Calculated properties

Q: What does r2SCAN give for Ni4Pt3V [I4/mmm, No. 139]?
A: The mean atomic volume is 12.6 Å³ per atom.

Q: What does r2SCAN give for Fe2NiPt [I4/mmm, No. 139]?
A: The m(Fe) is 3.12 μ_B, the m(Ni) is 0.78 μ_B and the m(Pt) is 0.39 μ_B.

Task: estimate the r2SCAN+rVV10 result for ordered Ba0.5Ca0.5Se [P6_3/mmc, No. 194].
Answer: electron effective mass m* 0.55 m_0

Q: What does HSE06 give for Ni2Ge (dinickel germanide) [P-62m, No. 189]?
A: The calculated energy gap is 0.00 eV.

Task: estimate the HSE06 result for Au2BaSiTe4 [I-42m, No. 121].
Answer: calculated band gap including spin-orbit coupling 0.00 eV

Q: What does r2SCAN+rVV10 shifted to the HSE06 gap give for Zn3(PO4)2·8H2O [C2/m, No. 12]?
A: The RI at 589 nm (vibration direction 17° from a) is 1.60, the b-axis refractive index at 589 nm is 1.61 and the n(589 nm) at 32° from c is 1.63.

Task: estimate the r2SCAN+rVV10 result for Ba6NiPd2 [C2/m, No. 12].
Answer: mean Bader basin volume V_Bader of Ba 45.2 Å^3, mean Bader basin volume V_Bader of Ni 37.5 Å^3 and mean Bader basin volume V_Bader of Pd 42.2 Å^3

Q: What does r2SCAN give for O8P2Rb3Sr [C2/m, No. 12]?
A: The formation energy from the elements is -2.52 eV per atom.

Q: What does r2SCAN+rVV10 give for CsCuSe2Zn [Cmme, No. 67]?
A: The formation energy from the elements is -0.85 eV per atom.

Q: What does r2SCAN give for Ge2PtSr2 [C2/m, No. 12]?
A: The elastic modulus c44 is 39.5 GPa, the elastic modulus c55 is 34.3 GPa, the elastic modulus c66 is 25.8 GPa, the elastic modulus c15 is -7.2 GPa, the elastic modulus c25 is -6.2 GPa and the elastic modulus c35 is -17.6 GPa.

Q: What does r2SCAN give for smithsonite (ZnCO3) [R-3c]?
A: The electric field gradient Vzz at Zn is -1.37 ×10²¹ V/m², the asymmetry parameter of the electric field gradient at Zn is 0.00, the magnitude of the Zn quadrupole coupling constant is 4.05 MHz, the highest Zn NQR frequency is 1.21 MHz, the electric field gradient Vzz at C is 2.92 ×10²¹ V/m² and the asymmetry parameter of the electric field gradient at C is 0.00.

Task: estimate the HSE06 result for F2FeLiO8P2V [P1, No. 1].
Answer: maximum absolute local magnetic moment on Fe (atomic-sphere integration) 4.09 μ_B and maximum absolute local magnetic moment on V (atomic-sphere integration) 0.78 μ_B